formula, space group, system, functional, result
(0 1 0) Ge4Sc2Ta3 surface, #62, -, r2SCAN meta-GGA, electron work function 4.79 eV
Cs2CuAl4Si2, I4/mmm, -, r2SCAN+rVV10, cell volume per atom 23.6 Å3/atom
B3C3N2, #187, -, HSE06 hybrid DFT, theoretical lowest direct bandgap 2.18 eV
YMgSi2Te6, R3, -, r2SCAN+rVV10, ρ_calc 5.02 g cm⁻³; crystal binding energy relative to isolated atoms 3.70 eV per atom; total density of states (TDOS) at EF 0.86 per eV per atom
(1 0 0) HInO2 surface, #31, -, "HSE06, as a correction to r2SCAN+rVV10", ionization energy (HSE06) 7.25 eV; HSE06 electron affinity 3.54 eV
CaHf15C8N8, Pm, (010) surface, DFT-LDA, E_surf 1.73 J/m^2
PbUO4, Cmmm, -, r2SCAN meta-GGA, cell volume per atom 16.8 Å3/atom
Cu8Pt, #2, -, r2SCAN meta-GGA, magnetic moment 0.00 μB per atom